First-principles data

Si(111), with one H on each top Si atom, F atom (in F2N; bonded to N; one of 2 alike) of reacted NF3 (split into F2N (on Si) and F (on Si)), coverage 0.87 per nm²
functional: r2SCAN+rVV10
remark: other products may be lower
bond length F-N: 1.42 Å
height above the adsorbate-free surface's top heavy atom: 2.7 Å